First-principles data

| formula | symmetry | theory | remark | E − E(R3m) [meV per atom] |
|---|---|---|---|---|
| 3C-SiC | F-43m | LAK | doubtful: it includes the strain energy of another functional's geometry | -0.51 |